At the GGA-PBEsol level, a (112̄0) thin film of scandium vanadium boride ScVB₄ (about 8 Å thick, with Lu for the outermost Sc) shows a mean nearest-neighbour (NN) spacing of 1.946 angstrom, a distance between the outermost atomic planes of 6.636 angstrom and a nearest-neighbor distance between a substituted site and the rest of the film of 2.647 angstrom. At the r²SCAN level, a (1 1 0) slab of tetragonal Ir-Rh-Ni-Al compound IrRh₂Ni₂Al₅ [P4/mmm] (4.2 Å film) shows a mean nearest-neighbour (NN) spacing of 2.485 angstrom, a distance between the top and bottom atomic planes of the slab of 2.265 angstrom and a closest atom–atom distance of 2.437 angstrom. According to GGA-PBEsol, a (0 1 0) slab of monoclinic terbium molybdenum silicide Tb₂Mo₃Si₄ [P2₁/c] (13.7 Å film) has a mean nearest-neighbour (NN) spacing of 2.562 angstrom, a distance between the top and bottom atomic planes of the slab of 12.79 angstrom and a closest atom–atom distance of 2.403 angstrom. According to HSE, a (112̄0) slab of rhombohedral As1 Cd1 Ga1 S1 [R3m] (12.1 Å film) has a mean nearest-neighbour (NN) spacing of 2.400 angstrom, a distance between the top and bottom atomic planes of the slab of 10.60 angstrom and a closest atom–atom distance of 2.259 angstrom. At the r²SCAN level, the (100) surface of VCo3Ni4 [I4/mmm] (6.9 Å film) (remark: doubtful) shows a mean nearest-neighbour (NN) spacing of 2.400 angstrom, a distance between the top and bottom atomic planes of the slab of 5.380 angstrom and a closest atom–atom distance of 2.372 angstrom. According to GGA-PBEsol, the (100) surface of HoAgTe2 [P-421m] (3.5 Å film) has a mean nearest-neighbour (NN) spacing of 2.711 angstrom, a distance between the top and bottom atomic planes of the slab of 2.901 angstrom and a closest atom–atom distance of 2.596 angstrom. At the r²SCAN level, a (0 0 1) slab of tetragonal ordered Ta₀.₈Nb₀.₂C [I4/m] (4.4 Å film) shows a mean nearest-neighbour (NN) spacing of 2.141 angstrom, a distance between the top and bottom atomic planes of the slab of 2.345 angstrom and a closest atom–atom distance of 2.130 angstrom. According to GGA-PBEsol, a (100) thin film of V-Rh compound V₃Rh₇ (about 13 Å thick ({110} on the underlying cubic axes), with Co for the outermost Rh) (remark: doubtful) has a mean nearest-neighbour (NN) spacing of 2.477 angstrom, a distance between the outermost atomic planes of 11.44 angstrom and a nearest-neighbor distance between a substituted site and the rest of the film of 2.355 angstrom. According to r²SCAN, a (1 1 0) slab of cubic rhodium zinc germanide Rh₂ZnGe [Fm3̄m] (8.4 Å film) has a mean nearest-neighbour (NN) spacing of 2.534 angstrom, a distance between the top and bottom atomic planes of the slab of 6.852 angstrom and a closest atom–atom distance of 2.485 angstrom. At the r²SCAN level, a (1 1 0) slab of tetragonal Mg-Sc-Al compound Mg₄Sc₅Al [P4/mmm] (7.4 Å film) shows a mean nearest-neighbour (NN) spacing of 3.008 angstrom, a distance between the top and bottom atomic planes of the slab of 5.078 angstrom and a closest atom–atom distance of 2.871 angstrom. At the r²SCAN level, a (1 0 0) slab of tetragonal Fe-Rh-Pt compound FeRh₂Pt [I4̄m2] (3.8 Å film) shows a mean nearest-neighbour (NN) spacing of 2.536 angstrom, a distance between the top and bottom atomic planes of the slab of 1.886 angstrom and a closest atom–atom distance of 2.516 angstrom. According to r²SCAN, a (1 1 0) slab of tetragonal Y-Cu compound Y₃Cu [P4/mmm] (4.9 Å film) has a mean nearest-neighbour (NN) spacing of 2.862 angstrom, a distance between the top and bottom atomic planes of the slab of 2.432 angstrom and a closest atom–atom distance of 2.738 angstrom. At the r²SCAN level, a (1 1 0) slab of tetragonal Sc-Pd-Zn compound Sc₅Pd₄Zn [P4/mmm] (9.2 Å film) shows a mean nearest-neighbour (NN) spacing of 2.750 angstrom, a distance between the top and bottom atomic planes of the slab of 7.145 angstrom and a closest atom–atom distance of 2.671 angstrom. At the HSE level, the (11-20) surface of YTlSeTe [P-6m2] (10.5 Å film) shows a mean nearest-neighbour (NN) spacing of 2.943 angstrom, a distance between the top and bottom atomic planes of the slab of 9.845 angstrom and a closest atom–atom distance of 2.709 angstrom. At the r²SCAN level, a (1 0 0) slab of orthorhombic Ba-Ir-In compound BaIr₂In₅ [Immm] (6.5 Å film) shows a mean nearest-neighbour (NN) spacing of 2.755 angstrom, a distance between the top and bottom atomic planes of the slab of 5.005 angstrom and a closest atom–atom distance of 2.584 angstrom. At the GGA-PBEsol level, a (0 0 1) slab of cubic cerium antimonide CeSb [Fm3̄m] (6.3 Å film) shows a mean nearest-neighbour (NN) spacing of 3.135 angstrom, a distance between the top and bottom atomic planes of the slab of 3.394 angstrom and a closest atom–atom distance of 3.135 angstrom.